SrMnTeO6 in P312, no. 149 was studied in HSE06, where its directionally averaged hole effective mass (harmonic mean) equals 2.882 mₑ, its Hill shear modulus equals 55.02 GPa, its modulus of elasticity (Hill average) equals 141.4 GPa, its elastic constant C11 equals 250.4 GPa, its elastic constant C12 equals 104.6 GPa and its elastic constant C13 equals 56.16 GPa. ordered Mo0.75W0.25S2 in Imm2, no. 44 was studied in r2SCAN+D3(BJ)-ATM (remark: doubtful: it includes the strain energy of another functional's geometry), where its formation energy equals -1.05 eV/atom. Experimentally, Cu2SnTe3 (cubic, F-43m) has a density of 6.29 g/cm³ (X-ray density, X-ray diffraction). Within r²SCAN, Cu2SnTe3 in Cc, no. 9 (atomic ordering with P1 symmetry) is found to have a density of 6.059 g/cm3, an avg. NN distance r_NN of 2.607 angstrom, a unit cell dimension a of 7.501 angstrom, a unit-cell parameter b of 12.97 angstrom, a lattice parameter c of 7.515 angstrom and a β (conventional cell) of 109.5 deg. Within PBEsol, gadolinium orthovanadate in I41/amd, no. 141 (+0.5% [110] uniaxial strain) is found to have an electron band mass of 1.03 mₑ. Within MS-B86bl, AgAl3 in Pmmn, no. 59 is found to have a calculated band gap of 0.00 eV. LuAsSb in P4/nmm was studied in HSE06, where its V/N equals 24.1 Å^3/atom. In experiments on NiWO4 (P2/c), the formation enthalpy is -270.9 kcal/mol, or -1.958 eV/atom (298 K). Within r²SCAN, wolframite nickel tungsten oxide (remark: not the ground state) is found to have a formation energy of -1.99 eV/atom. SrPd4O8 in R-3m, no. 166 ((0001) plane strained biaxially by +1.5%) was studied in AM05, where its strain energy per atom equals 4.397 meV/atom and its mean biaxial stress (tension positive) equals 2.982 GPa. Al3B3Sb4As2 in P3m1, no. 156 was studied in LDA, where its V/N equals 21.0 Å^3/atom. HgCu5 in P-62m, no. 189 was studied in PBEsol+D3(BJ), where its density of states within about 0.2 eV of the Fermi energy equals 0.288 states/eV per atom. Within r²SCAN, MoCu5 in Cmmm (on the lattice of MoIr5) is found to have a calculated band gap of 0.00 eV. WNi8 in I4/mmm was studied in r²SCAN, where its unit cell dimension a equals 7.461 angstrom, its lattice parameter c equals 3.535 angstrom, its density equals 11.03 g/cm3 and its avg. NN distance r_NN equals 2.480 angstrom. Within r²SCAN, MnCoB2 in Pmc21, no. 26 (at 4 GPa) is found to have a density of states within about 0.2 eV of the Fermi energy of 0.391 states/eV per atom, a DOS spin polarization near E_F of -51.41 %, a highest spin moment of any atom of 2.210 Bohr magnetons and an orbital magnetic moment of the most magnetic element of 0.013 Bohr magnetons. Within HSE06, CoAg in R-3m (at 2 GPa) is found to have a net spin moment of 1.02 μ_B/atom. Within r²SCAN, CsCdInP2 in C2/m, no. 12 is found to have a unit cell dimension a of 14.04 angstrom, a unit-cell parameter b of 4.351 angstrom, a lattice parameter c of 10.28 angstrom, a density of 4.520 g/cm3, an avg. NN distance r_NN of 2.794 angstrom and a β (conventional cell) of 99.07 deg. Within r²SCAN, In4GaAs3P2 in Imm2, no. 44 is found to have a formation energy of -0.09 eV/atom. Within MACE-MPA-0 (machine-learned potential), Sc2FeVO6 in R3, no. 146 is found to have a lowest Γ-point phonon frequency excluding acoustic modes (imaginary reported as negative) of 151.6 cm-1. Mo3Al2 in P4/mbm, no. 127 was studied in r²SCAN, where its reflectivity at 589 nm equals 45.15 %, its n(589 nm) equals 3.633 and its n(193 nm) equals 1.481. Within PBEsol+DMFT, HfMn3Ga8 in P3m1, no. 156 is found to have a largest paramagnetic-state d-shell local moment at long times of 3.642 Bohr magnetons and an instantaneous d-shell moment (maximum over sites) of 3.765 Bohr magnetons. Within PBEsol, Y2Co2CIn2 in C2/m, no. 12 (at 5 GPa) is found to have a V/N of 17.2 Å^3/atom. CrP2Se6 in R3, no. 146 ((0001) plane strained biaxially by +3%) was studied in r2SCAN+rVV10, where its V/N equals 25.4 Å^3/atom. Within LDA, InAlPAs in Pmn21, no. 31 (with the lattice vectors of InGaPAs) is found to have a calculated band gap of 1.03 eV. Within M06-SX, Ac2SeTeH2 in P-3m1, no. 164 is found to have a V/N of 24.1 Å^3/atom. Within HSE06, MnCu4S5 in I-4 (-1% biaxial strain in the (001) plane) is found to have a density of states within about 0.2 eV of the Fermi energy of 0.249 states/eV per atom, a DOS spin polarization near E_F of 96.51 % and a highest spin moment of any atom of 3.266 Bohr magnetons.